DFT results

CuNiPtRu (Pmmm) by vdW-DF3-opt1 (remark: doubtful: the cell and its end members may not have kept one structure) → energy of mixing from PtNiCu2 and PtNiRu2 in the P4/mmm structure 133.0 meV/atom